Computed values

Compound & Case & Functional & Remark & Mean cation Bader charge in cation plane 1 [e] & Mean cation Bader charge in cation plane 2 [e] & Mean cation Bader charge in cation plane 3 [e] & Mean cation Bader charge in cation plane 4 [e] & Mean cation Bader charge in cation plane 5 [e] & Mean cation Bader charge in cation plane 6 [e] \\
\hline
MFM capacitor at 0 V (ferroelectric: Pca21 Hf0.5Zr0.5O2 (111), both electrodes: Rh (111)) & 6 cation planes thick, ordered alloy, fcc Rh strained to fit the film, abrupt single-domain model, polarization counted from cubic fluorite, with 1/2 H added for each outermost cation at its top interface, polarized toward the top interface, planes counted from the interface that the polarization points away from & r²SCAN+rVV10 & not checked against measurements & 2.59 & 2.67 & 2.67 & 2.67 & 2.67 & 2.55 \\
polar Pca2_1 HfO2(001) slab between the (110) faces of two molybdenum electrodes shorted together & 8 cation planes thick, bcc Mo strained to fit the film, abrupt single-domain model, polarization counted from cubic fluorite, with 1/2 O added for each outermost cation at its top interface, polarized toward the top interface, planes counted from the interface that the polarization points away from & r²SCAN+rVV10 & not checked against measurements & 2.44 & 2.66 & 2.66 & 2.66 & 2.66 & 2.66 \\
a shorted capacitor of wurtzite Zn0.67Mg0.33O (0001) between Au(111) electrodes & 8 cation planes thick, ordered alloy with zigzag chains of the rarer cation, fcc Au strained to fit the film, abrupt single-domain model, planes counted from the interface that the polarization points away from & r²SCAN+rVV10 & not checked against measurements; an electrode reconstructed & 1.41 & 1.41 & 1.41 & 1.41 & 1.41 & 1.41 \\
wurtzite Zn0.67Mg0.33O(0001) film sandwiched between Al-terminated RhAl(001) electrodes under short-circuit conditions & 8 cation planes thick, ordered alloy with zigzag chains of the rarer cation, CsCl-type RhAl strained to fit the film, single domain, planes counted from the interface that the polarization points away from & r²SCAN+rVV10 & not checked against measurements; the electrode is strained by up to 5.8%; an interface reacted & 1.28 & 1.39 & 1.40 & 1.40 & 1.40 & 1.40 \\